Calculated properties

r2SCAN run on Cs2Sr2(CO3)3 (space group I2_13, No. 199) finished: strongest infrared line = 1422 cm-1, strongest infrared line's intensity = 5793 km/mol, total infrared intensity = 9563 km/mol, highest polar longitudinal frequency = 1496 cm-1
r2SCAN with spin–orbit coupling run on TiNb2O7 (space group Cm, No. 8), free carriers (electrons) finished: highest power factor over relaxation time (300 K) = 5.2 ×10¹⁰ W/(m K² s), highest power factor over relaxation time (600 K) = 10 ×10¹⁰ W/(m K² s), highest power factor over relaxation time (900 K) = 14 ×10¹⁰ W/(m K² s)
r2SCAN run on FeOSe (space group P2_1/c, No. 14) finished: net moment = 0.0 μB/atom
r2SCAN+U+rVV10 run on O3-NiO2, T/K = 300 finished: frequency below which heat is carried in 100 nm grains (50%) = 213 cm-1, frequency below which heat is carried in 100 nm grains (90%) = 383 cm-1